First-principles data

1. Ti₄ZrN₆ in Cmcm, neutral V(N) defect, under nitrogen-rich conditions: r2SCAN formation energy E_f 2.61 eV